Calculations on O vacancy near the amorphous SiO₂/amorphous InGaZnO₄ interface (model 2) (3.2 Å into the amorphous InGaZnO4 from interface 1, at a site bonded to 2 Ga + 1 Zn) with TASK (remark: one site in one model; a metastable level in HSE06; not converged with the cell's size; the same calculation in HSE06 missed its lab check) yield a thermodynamic transition level ε(+1/0) relative to the valence band maximum of amorphous InGaZnO₄ of 1.22 eV.